Calculated properties

The (11-20) surface of TaNbN (P3m1) (4.7 Å film) was studied in BLYP, where its density of states within about 0.2 eV of the Fermi level equals 0.794 states/eV per atom.
Within r²SCAN, a thin film exposing the (111) face of CeAl3 (about 10 Å thick) is found to have a density of states within about 0.2 eV of the Fermi level of 1.364 states/eV per atom.